{"formula": "bare Si(001)-(2×1) surface, biaxial strain +1.5%", "case": "reaction Ge (adatom) + Si (top layer) → Ge (top layer) + Si (adatom) (incorporation of an adatom), in-plane supercell area 2.44 nm²", "xc": "r²SCAN+rVV10", "mean bond length ⟨d(Ge–host)⟩ in the adatom configuration [angstrom]": 2.48, "⟨r⟩ of the Ge–host bonds with Ge embedded in the topmost layer [angstrom]": 2.47}